DFT-r2SCAN predicts that an O atom (bonded to 3 Ga; to 1 In and 2 Ga without the defect; 2.16 Å from the defect) at an O vacancy (charge 0; the missing O was bonded to 2 In and 2 Ga; nearest metals In at 1.8 Å, Ga at 1.8 Å, In at 2.1 Å, Ga at 2.3 Å and Ga at 3.7 Å) in a-InGaO (In:Ga = 2:1) (remark: such values missed their lab check; a learned potential made the glass) has a NQCC C_Q for ¹⁷O of 5.53 MHz and an asymmetry η_Q of the quadrupole coupling tensor of 0.27. HSE06 on r2SCAN geometries predicts that an O atom (bonded to 1 In, 1 Ga and 1 Zn; 3.94 Å from the defect) at interstitial H (charge -1; as H on metal; nearest metals Zn at 1.7 Å, Zn at 1.9 Å, Zn at 2.0 Å, Zn at 3.1 Å and Zn at 3.4 Å) in amorphous In-Ga-Zn oxide (In:Ga:Zn = 1:3:6) (remark: such values missed their lab check; a learned potential made the glass; usually not the lowest form at this charge; includes a lasting rearrangement of the glass) has a NQCC C_Q for ¹⁷O of 4.68 MHz. r2SCAN with semicore states predicts that an O atom (bonded to 4 Zn at 1.92 to 2.12 Å) in amorphous In-Zn oxide (In:Zn = 1:3) (defect-free, quenched sample 7) (remark: such values missed their lab check; a learned potential made the glass) has a NQCC C_Q for ¹⁷O of 1.80 MHz. LAK on r2SCAN geometries gives an O atom (bonded to 4 Zn at 1.83 to 2.02 Å) in a-GaZnO (Ga:Zn = 1:5) (defect-free, quenched sample 7) (remark: such values missed their lab check; a learned potential made the glass; the sign means little, as η is near 1) a NQCC C_Q for ¹⁷O of 1.66 MHz. HSE06 on r2SCAN geometries gives an O atom (bonded to 2 In, 1 Ga and 1 Zn; 3.17 Å from the defect) at an O vacancy (charge 0; the missing O was bonded to 4 In; nearest metals In at 1.8 Å, In at 1.9 Å, In at 2.3 Å, In at 2.8 Å and Zn at 3.8 Å) in amorphous mixed oxide of indium, gallium and zinc in the atomic proportions 3:1:1 (remark: such values missed their lab check; a learned potential made the glass; the structure isn't a minimum in HSE06; includes a lasting rearrangement of the glass) a NQCC C_Q for ¹⁷O of 1.69 MHz. LAK on r2SCAN geometries predicts that an O atom (bonded to 1 Ga and 3 Zn; 2.73 Å from the defect) at an O vacancy (charge +2; the missing O was bonded to 1 In, 1 Ga and 2 Zn; nearest metals In at 2.2 Å, Zn at 2.3 Å, Ga at 2.5 Å, Zn at 2.6 Å and In at 3.6 Å) in amorphous mixed oxide of indium, gallium and zinc in the atomic proportions 3:2:1 (remark: such values missed their lab check; a learned potential made the glass; includes a lasting rearrangement of the glass) has a NQCC C_Q for ¹⁷O of 2.72 MHz. HSE06 on r2SCAN geometries gives an O atom (bonded to 2 In and 2 Zn; 2.93 Å from the defect) at an O vacancy holding one H (charge +1; as H on metal; the missing O was bonded to 4 In; nearest metals In at 2.1 Å, In at 2.2 Å, In at 2.4 Å, In at 2.8 Å and Zn at 3.7 Å) in a-InZnO (In:Zn = 2:1) (remark: such values missed their lab check; a learned potential made the glass; the structure isn't a minimum in HSE06) a NQCC C_Q for ¹⁷O of 4.18 MHz. LAK on r2SCAN geometries gives an O atom (bonded to 1 In and 2 Ga; 3.20 Å from the defect) at an O vacancy (charge 0; the missing O was bonded to 1 In and 2 Ga; nearest metals Ga at 1.6 Å, Ga at 1.6 Å, In at 2.3 Å, Ga at 3.5 Å and Ga at 3.8 Å) in amorphous mixed oxide of indium, gallium and zinc in the atomic proportions 2:3:1 (remark: such values missed their lab check; a learned potential made the glass) a NQCC C_Q for ¹⁷O of 5.92 MHz.